Simulation summary

monoclinic HfO2 (P21/c), In on Hf's site next to Ta on Hf's site, charge +1, spin 1/2, about C1 symmetry, nucleus: Ta with 7 O at 1.93 to 2.25 Å, part of the defect, 3.71 Å from the atom with the most spin by PBEsol on HSE06 geometries → atomic spin population (Voronoi partitioning) -0.003 electrons